DFT results

VASP (PBEsol, Makov-Payne) predicts that F (CN = 3) in HfO$_2$ (t = 3 nm) on a SiO$_2$ IL (t$_{IL}$ = 1.6 nm, dipole = −0.2 V) has a binding energy E$_b$ of 0.000 eV, a base-10 logarithm of the threshold voltage drift in millivolts of -0.318, a log10 of the gate leakage current density in A/cm² of -4.73 and a log10 of the random telegraph noise in µV of 2.25. VASP (PBE-D3) predicts that H$_2$O adsorbed at the Na site of LiF(001) under −2% strain has a binding energy E$_b$ of 0.449 eV. VASP (PBE-D3) gives N2 on NaF(001) a binding energy E$_b$ of 0.0822 eV.